Calculated properties

Formula & Space group & Method & Result \\
\hline
As2 Ga1 Ni7 & I4/mmm, No. 139 & r2SCAN meta-GGA & interband ε$_{2}$ at 3 eV 9.7; interband ε$_{2}$ at 5 eV 6.2 \\
Ba1 H1 Te1 & R3m, No. 160 & r2SCAN+rVV10 & NN H–H separation 0.76 Å; shortest Ba–H distance 2.83 Å; shortest H–Te distance 3.29 Å; shortest Ba–Te distance 3.49 Å \\
Y2Cu3ZnAl4 & P-4m2 & r2SCAN meta-GGA & avg. Bader charge (Y) 1.67 e; avg. Bader charge (Cu) -2.10 e; avg. Bader charge (Zn) -1.19 e; avg. Bader charge (Al) 1.04 e \\
C$_{8}$H$_{5}$BrO$_{4}$ & P$\bar{1}$, No. 2 & r2SCAN+rVV10 & m$_{e}$*[010] 1.5 m_e; m$_{e}$* at 16° from c 16 m_e; electron effective mass m* along a direction tilted 11° from the reciprocal axis a* 27 m_e \\